Experiment gives Sc2O3 (cubic, Ia-3) a formation enthalpy of -1909 kJ/mol. At the r²SCAN level, trigonal Sc$_2$O$_3$ (scandia) (P$\bar{3}$m1) shows an enthalpy of formation of -3.73 eV atom⁻¹.
At the r²SCAN level, trigonal lanthanum aluminum tungsten oxide (La$_8$Al$_2$W$_{14}$O$_{51}$) (P$\bar{3}$) shows an enthalpy of formation of -2.75 eV atom⁻¹.